Computed values

compound, system, method, remark, result
amorphous phase of In-Ga-Zn-O with 1:3:6 cation stoichiometry, "O atom (bonded to 2 Ga and 1 Zn at 1.83 to 1.94 Å), pristine, quenched model 3", LAK on r2SCAN geometries, such values missed their lab check; a learned potential made the glass, nuclear quadrupole coupling constant C_Q of ¹⁷O 5.27 MHz
amorphous phase of In-Ga-Zn-O with 2:1:2 cation stoichiometry, "O atom (bonded to 3 In and 1 Zn; 3.02 Å from the defect) at an O vacancy (charge 0; the missing O was bonded to 1 In and 2 Ga; nearest metals Ga at 1.2 Å, In at 1.9 Å, Ga at 2.1 Å, Ga at 3.3 Å and Zn at 3.4 Å)", LAK on r2SCAN geometries, such values missed their lab check; a learned potential made the glass; it may ionize in a larger cell, nuclear quadrupole coupling constant C_Q of ¹⁷O 1.63 MHz
amorphous In-Ga-O with In:Ga = 3:1, "O atom (bonded to 4 In; 2.85 Å from the defect) at an O vacancy (charge +2; the missing O was bonded to 4 In; nearest metals In at 2.3 Å, In at 2.3 Å, In at 2.5 Å, In at 3.0 Å and In at 3.2 Å)", HSE06 on r2SCAN geometries, "such values missed their lab check; a learned potential made the glass; includes a lasting rearrangement of the glass; the sign means little, as η is near 1", nuclear quadrupole coupling constant C_Q of ¹⁷O 3.24 MHz
amorphous form of InGaZnO4, "O atom (bonded to 2 In and 1 Zn; 3.45 Å from the defect) at interstitial H (charge +1; as a hydroxyl; nearest metals In at 2.5 Å, In at 2.7 Å, In at 2.7 Å, Ga at 2.7 Å and Ga at 2.8 Å)", HSE06 on r2SCAN geometries, such values missed their lab check; a learned potential made the glass, nuclear quadrupole coupling constant C_Q of ¹⁷O 5.92 MHz
amorphous phase of In-Ga-Zn-O with 10:1:1 cation stoichiometry, "O atom (bonded to 3 In; 3.82 Å from the defect) at an O vacancy holding two H (charge +2; as one H on metal and a hydroxyl; the missing O was bonded to 3 In and 1 Zn; nearest metals In at 1.9 Å, In at 2.3 Å, Zn at 2.6 Å, In at 2.8 Å and In at 3.4 Å)", DFT (r2SCAN), "such values missed their lab check; a learned potential made the glass; the sign means little, as η is near 1", nuclear quadrupole coupling constant C_Q of ¹⁷O -4.38 MHz; EFG asymmetry parameter η 0.98
amorphous In-Ga-O with In:Ga = 1:5, "O atom (bonded to 3 Ga; 2.92 Å from the defect) at interstitial H (charge -1; as H on metal; nearest metals Ga at 1.7 Å, In at 2.0 Å, Ga at 3.1 Å, Ga at 3.2 Å and Ga at 3.2 Å)", LAK on r2SCAN geometries, such values missed their lab check; a learned potential made the glass; usually not the lowest form at this charge; includes a lasting rearrangement of the glass, nuclear quadrupole coupling constant C_Q of ¹⁷O 4.22 MHz
amorphous In-Zn oxide (In:Zn = 2:1), "O atom (bonded to 4 In at 2.15 to 2.21 Å), defect-free, quenched sample 2", LAK on r2SCAN geometries, such values missed their lab check; a learned potential made the glass, nuclear quadrupole coupling constant C_Q of ¹⁷O 1.90 MHz
amorphous In-Zn-O with In:Zn = 1:1, "O atom (bonded to 2 In and 2 Zn at 2.02 to 2.20 Å) (the higher in coupling of 2 such), pristine, quenched model 1", r2SCAN with semicore states, such values missed their lab check; a learned potential made the glass, nuclear quadrupole coupling constant C_Q of ¹⁷O -2.23 MHz
amorphous phase of In-Ga-Zn-O with 3:1:2 cation stoichiometry, "O atom (bonded to 3 In and 1 Zn; 3.48 Å from the defect) at interstitial H (charge +1; as a hydroxyl; nearest metals Zn at 2.5 Å, In at 2.7 Å, Ga at 2.8 Å, Ga at 3.0 Å and In at 3.1 Å)", DFT (r2SCAN), such values missed their lab check; a learned potential made the glass; the structure isn't a minimum in HSE06, nuclear quadrupole coupling constant C_Q of ¹⁷O 1.52 MHz; EFG asymmetry parameter η 0.59
amorphous form of In2O3, "O atom (bonded to 4 In; 3.96 Å from the defect) at interstitial H (charge -1; as a hydroxyl; nearest metals In at 2.6 Å, In at 2.7 Å, In at 2.8 Å, In at 2.9 Å and In at 2.9 Å)", LAK on r2SCAN geometries, "such values missed their lab check; a learned potential made the glass; it may ionize in a larger cell; metals trap two of the electrons, and in HSE06 such forms are almost never as stable as charge +1; includes a lasting rearrangement of the glass; the sign means little, as η is near 1", nuclear quadrupole coupling constant C_Q of ¹⁷O 1.35 MHz
amorphous In-Ga-O with In:Ga = 1:1, "O atom (bonded to 3 In and 1 Ga at 1.91 to 2.25 Å), pristine, quenched model 1", r2SCAN with semicore states, such values missed their lab check; a learned potential made the glass, nuclear quadrupole coupling constant C_Q of ¹⁷O 3.00 MHz
amorphous phase of In-Ga-Zn-O with 1:2:1 cation stoichiometry, "O atom (bonded to 1 In, 2 Ga and 1 Zn; to 2 Ga and 1 Zn without the defect; 2.41 Å from the defect) at interstitial H (charge -1; as H on metal; nearest metals Ga at 1.7 Å, Zn at 1.7 Å, Ga at 2.5 Å, Zn at 2.7 Å and Ga at 3.0 Å)", HSE06 on r2SCAN geometries, such values missed their lab check; a learned potential made the glass; usually not the lowest form at this charge; includes a lasting rearrangement of the glass, nuclear quadrupole coupling constant C_Q of ¹⁷O 1.82 MHz
amorphous In-Ga-Zn oxide (In:Ga:Zn = 3:1:1), "O atom (bonded to 2 In and 1 Ga; 2.73 Å from the defect) at an O vacancy (charge 0; the missing O was bonded to 3 In and 1 Ga; nearest metals In at 2.1 Å, In at 2.1 Å, Ga at 2.2 Å, In at 2.4 Å and In at 2.6 Å)", HSE06 on r2SCAN geometries, "such values missed their lab check; a learned potential made the glass; it may ionize in a larger cell; the sign means little, as η is near 1", nuclear quadrupole coupling constant C_Q of ¹⁷O 4.20 MHz
amorphous Ga-Zn oxide (Ga:Zn = 1:5), "O atom (bonded to 3 Zn; 3.25 Å from the defect) at interstitial H (charge -1; as H on metal; nearest metals Zn at 1.6 Å, Zn at 1.7 Å, Zn at 2.2 Å, Zn at 2.8 Å and Zn at 3.2 Å)", DFT (r2SCAN), such values missed their lab check; a learned potential made the glass; usually not the lowest form at this charge; includes a lasting rearrangement of the glass, nuclear quadrupole coupling constant C_Q of ¹⁷O 2.93 MHz; EFG asymmetry parameter η 0.52
amorphous phase of In-Ga-Zn-O with 2:1:1 cation stoichiometry, "O atom (bonded to 4 In; 2.78 Å from the defect) at interstitial H (charge +1; as a hydroxyl; nearest metals Zn at 2.5 Å, In at 2.5 Å, In at 2.6 Å, Ga at 2.7 Å and In at 3.1 Å)", DFT (r2SCAN), such values missed their lab check; a learned potential made the glass, nuclear quadrupole coupling constant C_Q of ¹⁷O -1.97 MHz; EFG asymmetry parameter η 0.80
amorphous phase of In-Ga-Zn-O with 1:1:2 cation stoichiometry, "O atom (bonded to 1 In and 2 Zn; 3.68 Å from the defect) at an O vacancy (charge +2; the missing O was bonded to 1 Ga and 2 Zn; nearest metals Zn at 2.4 Å, Zn at 2.5 Å, Ga at 3.0 Å, Zn at 3.6 Å and Zn at 3.6 Å)", LAK on r2SCAN geometries, such values missed their lab check; a learned potential made the glass, nuclear quadrupole coupling constant C_Q of ¹⁷O 2.41 MHz